DFT results

According to r2SCAN, Cu$_{10}$Fe$_2$Sb$_4$S$_{13}$ in I-42m has a density of states effective mass for electrons of 5.2 mₑ, a CB effective density of states at 300 K of 3e+20 per cm³, a separation between the lowest conduction band and the next one of the same spin of 0.00 eV, a valence-band hole effective mass of 2.2 mₑ, a m$_{dh}$* of 3.0 mₑ and a valence-band effective DOS at 300 K of 1.3e+20 per cm³. At the r2SCAN level, SrGeV$_2$O$_8$ in C2/c shows a density of states effective mass for electrons of 7.9 mₑ, a CB effective density of states at 300 K of 5.6e+20 per cm³, an energy separation to the next conduction band of 0.00 eV, a valence-band hole effective mass of 4.2 mₑ, a m$_{dh}$* of 7.0 mₑ and a valence-band effective DOS at 300 K of 4.7e+20 per cm³. According to r2SCAN+rVV10, C3H16F7N in P63 has a density of states effective mass for electrons of 0.79 mₑ, a CB effective density of states at 300 K of 1.8e+19 per cm³, an energy separation to the next conduction band of 1.32 eV, a valence-band hole effective mass of 8.9 mₑ, a m$_{dh}$* of 13 mₑ and a valence-band effective DOS at 300 K of 1.2e+21 per cm³. According to r2SCAN+rVV10, BaRuCl6 in C2/c has a density of states effective mass for electrons of 16 mₑ, a CB effective density of states at 300 K of 1.6e+21 per cm³, a separation between the lowest conduction band and the next one of the same spin of 0.00 eV, a valence-band hole effective mass of 5.0 mₑ, a m$_{dh}$* of 5.9 mₑ and a valence-band effective DOS at 300 K of 3.6e+20 per cm³. At the r2SCAN+U level, YBiFe2O6 in R3 shows a density of states effective mass for electrons of 2.0 mₑ, a CB effective density of states at 300 K of 7.1e+19 per cm³, a separation between the lowest conduction band and the next one of the same spin of 0.13 eV, an energy separation to the opposite-spin conduction band minimum of 0.17 eV, a valence-band hole effective mass of 2.0 mₑ and a m$_{dh}$* of 4.9 mₑ. At the r2SCAN level, alpha-Zr$_2$O(PO$_4$)$_2$ in C2/m shows a density of states effective mass for electrons of 4.0 mₑ, a CB effective density of states at 300 K of 2e+20 per cm³, an energy separation to the next conduction band of 0.11 eV, a valence-band hole effective mass of 4.3 mₑ, a m$_{dh}$* of 6.7 mₑ and a valence-band effective DOS at 300 K of 4.3e+20 per cm³. At the r2SCAN+rVV10 level, Ca2SnSe3 in Immm shows a density of states effective mass for electrons of 0.75 mₑ, a CB effective density of states at 300 K of 1.6e+19 per cm³, an energy separation to the next conduction band of 0.58 eV, a valence-band hole effective mass of 0.31 mₑ, a m$_{dh}$* of 1.4 mₑ and a valence-band effective DOS at 300 K of 4.4e+19 per cm³. At the r2SCAN+rVV10 level, C2H2CdClN3 in C2/c, No. 15 shows a density of states effective mass for electrons of 0.62 mₑ, a CB effective density of states at 300 K of 1.2e+19 per cm³, an energy separation to the next conduction band of 0.45 eV, a valence-band hole effective mass of 3.8 mₑ, a m$_{dh}$* of 3.2 mₑ and a valence-band effective DOS at 300 K of 1.5e+20 per cm³. At the r2SCAN+rVV10 level, CsRb$_2$Bi$_2$Br$_9$ in P-3m1 shows a density of states effective mass for electrons of 0.42 mₑ, a CB effective density of states at 300 K of 6.8e+18 per cm³, an energy separation to the next conduction band of 0.47 eV, a valence-band hole effective mass of 1.2 mₑ, a m$_{dh}$* of 3.0 mₑ and a valence-band effective DOS at 300 K of 1.3e+20 per cm³. At the r2SCAN+U level, Mg$_3$FeAl$_8$Si$_{10}$O$_{36}$ in C2 shows a density of states effective mass for electrons of 7.8 mₑ, a CB effective density of states at 300 K of 5.4e+20 per cm³, a separation between the lowest conduction band and the next one of the same spin of 0.14 eV, an energy separation to the opposite-spin conduction band minimum of 0.28 eV, a m$_{dh}$* of 13 mₑ and a valence-band effective DOS at 300 K of 1.2e+21 per cm³. According to r2SCAN+rVV10, Ge2BrCl3 in C2/m has a density of states effective mass for electrons of 0.67 mₑ, a CB effective density of states at 300 K of 1.4e+19 per cm³, an energy separation to the next conduction band of 0.39 eV, a valence-band hole effective mass of 2.2 mₑ, a m$_{dh}$* of 2.9 mₑ and a valence-band effective DOS at 300 K of 1.3e+20 per cm³. At the r2SCAN+rVV10 level, Rb$_2$La$_2$CeS$_6$ in C2/m shows a density of states effective mass for electrons of 34 mₑ, a CB effective density of states at 300 K of 5.1e+21 per cm³, an energy separation to the next conduction band of 0.14 eV, a valence-band hole effective mass of 2.1 mₑ, a m$_{dh}$* of 3.0 mₑ and a valence-band effective DOS at 300 K of 1.3e+20 per cm³. At the r2SCAN+rVV10 level, CsK$_2$TaTe$_4$ in I-42m shows a density of states effective mass for electrons of 0.85 mₑ, a CB effective density of states at 300 K of 2e+19 per cm³, an energy separation to the next conduction band of 0.03 eV, a valence-band hole effective mass of 0.86 mₑ, a m$_{dh}$* of 0.78 mₑ and a valence-band effective DOS at 300 K of 1.7e+19 per cm³. According to r2SCAN, Na2AgNbSe4 in I-42m has a density of states effective mass for electrons of 1.5 mₑ, a CB effective density of states at 300 K of 4.8e+19 per cm³, an energy separation to the next conduction band of 0.15 eV, a valence-band hole effective mass of 0.73 mₑ, a m$_{dh}$* of 3.9 mₑ and a valence-band effective DOS at 300 K of 2e+20 per cm³. According to r2SCAN+rVV10, C$_4$H$_{10}$BClN$_2$O in P-1 has a density of states effective mass for electrons of 2.0 mₑ, a CB effective density of states at 300 K of 7.3e+19 per cm³, an energy separation to the next conduction band of 0.14 eV, a valence-band hole effective mass of 32 mₑ, a m$_{dh}$* of 16 mₑ and a valence-band effective DOS at 300 K of 1.7e+21 per cm³. At the r2SCAN level, Rb$_2$KHfOF$_5$ in I4mm shows a density of states effective mass for electrons of 0.53 mₑ, a CB effective density of states at 300 K of 9.6e+18 per cm³, an energy separation to the next conduction band of 1.09 eV, a valence-band hole effective mass of 9.2 mₑ, a m$_{dh}$* of 14 mₑ and a valence-band effective DOS at 300 K of 1.3e+21 per cm³.